Simulation summary

| formula | case | method | remark | result |
|---|---|---|---|---|
| additional Cl atom in a-Ta50N32O18 | in one cell, at the most stable site, with nearby atoms Ta 2.56, Ta 2.58, O 2.78, O 2.90, O 2.91, Ta 3.13 Å away | r²SCAN | a most stable site has a host atom moved to another place, and a lower one may have been missed; a learned potential made the glass | Bader atomic charge q(Cl) -0.65 e; approximate partial volume of Cl 7.7 Å³; displacement of the most displaced host atom (O) 4.06 Å |
| a-Ga2O3 | Ga atom (neighbours O at 1.87, 1.92, 1.94 and 2.09 Å; H at 1.78 Å; nearest metal Ga at 2.91 Å; 1.78 Å from the defect) at an O vacancy holding one H (charge +1; as H on metal; the missing O was bonded to 3 Ga; nearest metals Ga at 1.8 Å, Ga at 2.2 Å, Ga at 2.3 Å, Ga at 3.1 Å and Ga at 3.6 Å) | r²SCAN | not checked against measurements; a learned potential made the glass; without the cell's charged background, about 0.2 eV higher per unit of positive charge; with the core hole its sign may differ | initial-state Ga 1s core-level shift (CLS) from the mean Ga binding energy in the defect-free film 0.59 eV; change in the atom's initial-state Ga 1s binding energy on introducing the defect 0.48 eV |